DFT results

* Br6NaPu2 (space group R3): r²SCAN+U magnetisation 0.39 T
* Ni4PdPt (space group Pmmm): r²SCAN magnetisation 0.63 T, spin polarisation at Fermi level -75 %
* B4Eu2Rh5 (space group Fmmm): r²SCAN magnetisation 1.01 T, spin polarisation at Fermi level 72 %
* C5H18N2O21Se6V3 (space group P1): r²SCAN+U+rVV10 magnetisation 0.060 T
* CrIr6Mn (space group P4/mmm): r²SCAN magnetisation 0.39 T, spin polarisation at Fermi level 49 %
* Sc6IrBi2 (space group P-62m): r²SCAN magnetisation 0.17 T, spin polarisation at Fermi level 34 %
* Fe4Mo (space group I4/mmm): r²SCAN magnetisation 1.76 T, spin polarisation at Fermi level 5 %
* GaMo3S8V (space group R3m): r²SCAN magnetisation 0.10 T